Crystal & Space group & Theory & Remark & ΔH$_{f}$ [eV atom⁻¹] \\
\hline
In2Ga2S3Te & Cm & PBE+D3(BJ) & - & -0.52 \\
K2BiSbO6 & R3 & PBEsol & doubtful: it includes the strain energy of another functional's geometry & -1.46 \\
Ta6HgSn & Pm-3 & PBE & - & 0.13 \\
ordered Sc$_{0.5}$In$_{0.5}$N & No. 156 & PBE & doubtful: it includes the strain energy of another functional's geometry & -0.77 \\